Simulation summary

Crystal & Case & Theory & Remark & E$_{TS}$ − E(DB⁰) − E(NH$_3$, gas) [eV] \\
\hline
trivalent Si center back-bonded to two Si atoms and one O atom near the Si(001)/SiO$_2$ interface & 1.2 Å into the Si from interface 1, total charge 0, reaction: Si• + NH3 → Si-NH2 + H & r2SCAN+rVV10 & one path at one site in one model; the bonds that change differ from those named; the released atom ends up bonded, not free; only one step of a longer route, starting from an intermediate; not checked against measurements & -0.17 \\
Si₂Ge≡Ge• centre near the SiO$_2$/relaxed Si$_{0.25}$Ge$_{0.75}$(001) interface & 1.4 Å into the Si0.25Ge0.75 from interface 1, total charge 0, reaction: Ge• + NH3 → Ge-NH2 + H & HSE06 & one path at one site in one model; the bonds that change differ from those named; the released atom ends up bonded, not free; an end point may not be fully relaxed; not checked against measurements & 1.97 \\